Simulation summary

[harmonic transition-state theory on optB88-vdW//rev-vdW-DF2] fragmentation of surface-bound Ru(CO)4 into surface-bound Ru(CO)3 and CO on the (0001) face of ruthenium initially covered by 7.9 CO/nm², surface cell area 1.02 nm² (remark: the same calculation in rev-vdW-DF2 missed its lab check on clean surfaces' barriers; only an estimate, as no saddle converged; may be too fast, as any rise to the separated fragments isn't counted): base-10 logarithm of the reaction probability per incident gas molecule at 300 °C, if not blocked by the layer = 0.0
[harmonic transition-state theory on r2SCAN+rVV10//rev-vdW-DF2] (CH3)3CNH2* → CH3C(CH2)(CH3)NH2* + H* on acac-precovered Rh(111) (1.9 acac/nm²), 1.57 nm² cell, acac: acetylacetonate (remark: the same calculation in rev-vdW-DF2 missed its lab check on clean surfaces' barriers; any barrier to entering the layer is left out; the slab's lower magnetic state isn't used; may be too fast, as any rise to the separated fragments isn't counted): base-10 logarithm of the reaction probability per incident gas molecule at 300 °C, if not blocked by the layer = 0.0
[harmonic transition-state theory on RPBE//rev-vdW-DF2] reaction Ru(chd)(CO)3* → Ru(chd)(CO)2* + CO* on Al-terminated RuAl(100) precovered with 22.3 Ru per nm², 1.61 nm² cell, chd: 1,3-cyclohexadiene (remark: the barrier may be too high, as the path starts above the reactants' lowest state; the search may have missed a lower arrangement of the layer; may be too fast, as any rise to the separated fragments isn't counted): log10 of the fraction of gas-phase collisions with the surface that lead to reaction at 300 °C = 0.0
[harmonic transition-state theory on rev-vdW-DF2] SiH4* → SiH3* + H* on F-precovered, Si-terminated NbSi2(10-12) (16.3 F/nm²), surface cell area 1.53 nm² (remark: this method missed its lab check on clean surfaces' barriers; the layer has a lower arrangement that the search missed; the surface itself rearranges; the layer rearranges into a higher form than its reference, and a lower one may exist; may include a further rebuilding of the surface): base-10 logarithm of the reaction probability per incident gas molecule at 300 °C, if not blocked by the layer = -14.8
[harmonic transition-state theory on r2SCAN+rVV10//rev-vdW-DF2] elementary step Mo(N(CH3)2)4* → Mo(CH3NCH2)(N(CH3)2)3* + H* on a CH3-precovered (5.7 nm⁻²) Mo(110) slab, surface cell area 1.75 nm² (remark: the same calculation in rev-vdW-DF2 missed its lab check on clean surfaces' barriers; any barrier to entering the layer is left out; may be too fast, as any rise to the separated fragments isn't counted): base-10 logarithm of the reaction probability per incident gas molecule at 300 °C, if not blocked by the layer = -5.4
[harmonic transition-state theory on r2SCAN+rVV10//rev-vdW-DF2] SiH4* → SiH3* + H* over Si-terminated tetragonal MoSi2(112) in the presence of 4.0 PF3 per nm², surface cell area 1.24 nm² (remark: the same calculation in rev-vdW-DF2 missed its lab check on clean surfaces' barriers; the layer has a lower arrangement that the search missed; the surface itself rearranges; counts from the reactant's rearranged layer; the top may be too high, as its layer is in a higher form than the reactant's; the search may have missed a lower arrangement of the layer): base-10 logarithm of the reaction probability per incident gas molecule at 300 °C, if not blocked by the layer = -5.7
[harmonic transition-state theory on r2SCAN+rVV10//rev-vdW-DF2] the reaction AlH3(N(CH3)3)* → AlH3* + N(CH3)3* on Ir(111) precovered with 3.1 acac per nm², 1.61 nm² cell, acac: acetylacetonate (remark: the same calculation in rev-vdW-DF2 missed its lab check on clean surfaces' barriers; the layer has a lower arrangement that the search missed; the barrier may be far too high, as the path may not begin at the reactant's lowest pose; the layer rearranges into a higher form than its reference, and a lower one may exist; the search may have missed a lower arrangement of the layer; any barrier to entering the layer is left out; only an estimate, as no saddle converged; may be too fast, as any rise to the separated fragments isn't counted): base-10 logarithm of the reaction probability per incident gas molecule at 300 °C, if not blocked by the layer = 0.0
[harmonic transition-state theory on r2SCAN+rVV10//rev-vdW-DF2] Al(CH3)2Cl* → Al(CH3)2* + Cl* on Al/Ni-terminated NiAl(110) with 3.0 (EtCp) per nm² already adsorbed, surface cell area 1.64 nm² (remark: the same calculation in rev-vdW-DF2 missed its lab check on clean surfaces' barriers; getting through the layer probably has a higher barrier; may be too fast, as any rise to the separated fragments isn't counted): base-10 logarithm of the reaction probability per incident gas molecule at 300 °C, if not blocked by the layer = -7.1
[harmonic transition-state theory on rev-vdW-DF2] reaction Co(iPr-dad)2* → Co(CH3CH(CH3)NCHCNCH(CH3)CH3)(iPr-dad)* + H* on Si-terminated CoSi2(111) precovered with 6.1 H per nm², 1.49 nm² cell, iPr-dad: 1,4-diisopropyl-1,4-diazabutadiene (remark: this method missed its lab check on clean surfaces' barriers; any barrier to entering the layer is left out; may be too fast, as any rise to the separated fragments isn't counted): base-10 logarithm of the reaction probability per incident gas molecule at 300 °C, if not blocked by the layer = -4.8
[harmonic transition-state theory on rev-vdW-DF2] Si2H6* → SiH3SiH2* + H* on NiSi2(111), Si-terminated, 5.2 CH2CHCH2 nm⁻² precoverage, surface cell area 1.15 nm² (remark: this method missed its lab check on clean surfaces' barriers; the layer has a lower arrangement that the search missed; the surface itself rearranges; counts from the reactant's rearranged layer; the search may have missed a lower arrangement of the layer): base-10 logarithm of the reaction probability per incident gas molecule at 300 °C, if not blocked by the layer = -12.8
[harmonic transition-state theory on RPBE//rev-vdW-DF2] reaction Sc(N(CH3)2)3* → Sc(N(CH3)2)2* + N(CH3)2* on Al/Sc-terminated Al3Sc(111) precovered with 3.4 CH3CH(CH2)CH3 per nm², surface cell area 2.03 nm² (remark: the saddle has no imaginary mode on a rigid slab; may be too fast, as any rise to the separated fragments isn't counted): base-10 logarithm of the reaction probability per incident gas molecule at 300 °C, if not blocked by the layer = -48.3
[harmonic transition-state theory on RPBE//rev-vdW-DF2] the reaction SiH2I2* → SiHI2* + H* on Si-terminated TaSi2(10-12) precovered with 7.9 CH3 per nm², 1.53 nm² cell (remark: the layer has a lower arrangement that the search missed; the surface itself rearranges; the saddle is mainly another motion than the bond's breaking): base-10 logarithm of the reaction probability per incident gas molecule at 300 °C, if not blocked by the layer = -19.4
[harmonic transition-state theory on rev-vdW-DF2] reaction SiH3N(CH3)2* → N(CH3)2* + SiH3* on Ni-terminated δ-Ni2Si(100) (axes b < a < c) precovered with 22.9 Ni per nm², surface cell area 1.05 nm² (remark: this method missed its lab check on clean surfaces' barriers; may be too fast, as any rise to the separated fragments isn't counted): log10 of the fraction of gas-phase collisions with the surface that lead to reaction at 300 °C = 0.0
[harmonic transition-state theory on r2SCAN+rVV10//rev-vdW-DF2] the reaction SiHCl3* → SiCl3* + H* on Si-terminated Mo3Si(110) precovered with 16.3 O per nm², 1.35 nm² cell (remark: the same calculation in rev-vdW-DF2 missed its lab check on clean surfaces' barriers; the surface itself rearranges; counts from the reactant's rearranged layer; the top may be too high, as its layer is in a higher form than the reactant's; the search may have missed a lower arrangement of the layer; may include a further rebuilding of the surface; only an estimate, as no saddle converged; may be too fast, as any rise to the separated fragments isn't counted): base-10 logarithm of the reaction probability per incident gas molecule at 300 °C, if not blocked by the layer = -10.0
[harmonic transition-state theory on RPBE//rev-vdW-DF2] reaction Ni(acac)2* → Ni(CH3C(O)CHC(CH2)O)(acac)* + H* on Ni/Si-terminated NiSi(111) precovered with 1.3 acac per nm², 1.54 nm² cell, acac: acetylacetonate (remark: may be too fast, as any rise to the separated fragments isn't counted): base-10 logarithm of the reaction probability per incident gas molecule at 300 °C, if not blocked by the layer = -26.3
[harmonic transition-state theory on RPBE//rev-vdW-DF2] surface reaction TiBr4(ad) → TiBr3(ad) + Br(ad) on the Si termination of C54-TiSi2(111) in the presence of 5.9 preadsorbed I atoms per nm², surface cell area 1.36 nm² (remark: the layer has a lower arrangement that the search missed; the layer rearranges into a higher form than its reference, and a lower one may exist; any barrier to entering the layer is left out; only an estimate, as no saddle converged; may be too fast, as any rise to the separated fragments isn't counted): base-10 logarithm of the reaction probability per incident gas molecule at 300 °C, if not blocked by the layer = -14.0
[harmonic transition-state theory on RPBE//rev-vdW-DF2] reaction SiH3CH3* → SiH2CH3* + H* on Si-terminated IrSi(011) (axes b < a < c) precovered with 4.4 PF3 per nm², surface cell area 1.57 nm² (remark: any barrier to entering the layer is left out): base-10 logarithm of the reaction probability per incident gas molecule at 300 °C, if not blocked by the layer = -13.2
[harmonic transition-state theory on optB88-vdW//rev-vdW-DF2] SiH3N(CH3)2* dissociating into SiH2N(CH3)2* and H* on Ru/Si-terminated RuSi (CsCl type) (110) precovered with 6.2 CO per square nanometre, surface cell area 0.97 nm² (remark: the same calculation in rev-vdW-DF2 missed its lab check on clean surfaces' barriers; the surface itself rearranges; may be too fast, as any rise to the separated fragments isn't counted): base-10 logarithm of the reaction probability per incident gas molecule at 300 °C, if not blocked by the layer = -0.2
[harmonic transition-state theory on optB88-vdW//rev-vdW-DF2] the reaction Co(iPr-dad)2* → Co(CH3CH(CH3)NCHCNCH(CH3)CH3)(iPr-dad)* + H* on Co/Si-terminated CoSi(100) precovered with 1.9 N(CH3)2 per nm², 1.56 nm² cell, iPr-dad: 1,4-diisopropyl-1,4-diazabutadiene (remark: the same calculation in rev-vdW-DF2 missed its lab check on clean surfaces' barriers; any barrier to entering the layer is left out; may be too fast, as any rise to the separated fragments isn't counted): base-10 logarithm of the reaction probability per incident gas molecule at 300 °C, if not blocked by the layer = 0.0
[harmonic transition-state theory on r2SCAN+rVV10//rev-vdW-DF2] reaction Cu(P(CH3)3)(Cp)* → Cu(Cp)* + P(CH3)3* on Al-terminated θ-CuAl2(001) precovered with 6.0 C2H5 per nm², surface cell area 1.83 nm² (remark: the same calculation in rev-vdW-DF2 missed its lab check on clean surfaces' barriers; the surface itself rearranges; the layer rearranges into a higher form than its reference, and a lower one may exist; the search may have missed a lower arrangement of the layer; getting through the layer probably has a higher barrier; may be too fast, as any rise to the separated fragments isn't counted): base-10 logarithm of the reaction probability per incident gas molecule at 300 °C, if not blocked by the layer = -15.7
[harmonic transition-state theory on optB88-vdW//rev-vdW-DF2] the reaction SiH2I2* → SiH2I* + I* on Si-terminated tetragonal WSi2(112) precovered with 9.6 CO per nm², 1.24 nm² cell (remark: the same calculation in rev-vdW-DF2 missed its lab check on clean surfaces' barriers; the layer has a lower arrangement that the search missed; the barrier may be too high, as the path starts above the reactants' lowest state; the surface itself rearranges; counts from the reactant's rearranged layer; the top may be too high, as its layer is in a higher form than the reactant's; the search may have missed a lower arrangement of the layer; may include a further rebuilding of the surface; the layer is metastable; only an estimate, as no saddle converged): base-10 logarithm of the reaction probability per incident gas molecule at 300 °C, if not blocked by the layer = -12.7